Calculations on Cu₃Mn in P4/mmm with PBE (remark: not the ground state) yield a theoretical density of 8.147 g cm⁻³, a mean nearest-neighbor separation of 2.553 angstrom, a lattice constant a of 2.700 angstrom, a lattice parameter c of 6.868 angstrom and an average of the 12 shortest interatomic distances from the Mn site of 2.631 angstrom.
With PBE, we obtain for GaFe₃Ti₂ in P6₃/mmc (remark: doubtful) a theoretical density of 6.946 g cm⁻³, a mean nearest-neighbor separation of 2.504 angstrom, a lattice constant a of 4.830 angstrom, a lattice parameter c of 7.881 angstrom and an average of the 16 shortest interatomic distances from the Ti site of 2.858 angstrom.
Calculations on Sr3ZnO4 in Pm-3m with PBEsol yield a theoretical density of 5.272 g cm⁻³, a mean nearest-neighbor separation of 2.490 angstrom, a lattice constant a of 4.981 angstrom and an average of the 6 shortest interatomic distances from the Sr site of 2.490 angstrom.
Calculations on spinel In₂ZnO₄ in Fd3̄m (uniaxially strained by -1% along [110]) with PBEsol yield a theoretical density of 6.714 g cm⁻³, a mean nearest-neighbor separation of 2.064 angstrom, a shortest O–X distance (X in the first shell) of 2.016 angstrom, a d_max from O to its first coordination shell of 2.187 angstrom and a mean transverse strain ε_trans of 0.316 %.
Calculations on Co₇Zr₄Ge₆ in Im3̄m (uniaxially strained by +1% along [110]) with PBE yield a theoretical density of 8.185 g cm⁻³, a mean nearest-neighbor separation of 2.519 angstrom, a shortest Co–X distance (X in the first shell) of 2.430 angstrom, a d_max from Co to its first coordination shell of 2.527 angstrom and a mean transverse strain ε_trans of -0.236 %.
Calculations on YGa2AlN4 in I-4m2 with PBE yield a theoretical density of 5.838 g cm⁻³, a mean nearest-neighbor separation of 2.040 angstrom, a lattice constant a of 4.589 angstrom, a lattice parameter c of 8.412 angstrom and an average of the 6 shortest interatomic distances from the Ga site of 2.221 angstrom.
As measured, Si3N4 (Fd-3m) has a density of 3.93 g/cm³ (γ, structural data) and a = 7.8 Å (γ, powder, X-ray diffraction). Calculations on γ-Si₃N₄ in Fd3̄m with PBE yield a theoretical density of 3.946 g cm⁻³, a mean nearest-neighbor separation of 1.816 angstrom, a lattice constant a of 7.788 angstrom and a shortest distance between silicon and a neighbouring atom of 1.786 angstrom.
As measured, MgF2 (P42/mnm) has a density of 3.18 g/cm³ (Irtran-1) and a = 4.63, c = 3.05 Å (tetragonal, 298 K). With PBE, we obtain for sellaite (MgF₂) a theoretical density of 3.031 g cm⁻³, a mean nearest-neighbor separation of 2.017 angstrom, a lattice constant a of 4.698 angstrom, a lattice parameter c of 3.093 angstrom and an average of the 6 shortest interatomic distances from the Mg site of 2.021 angstrom.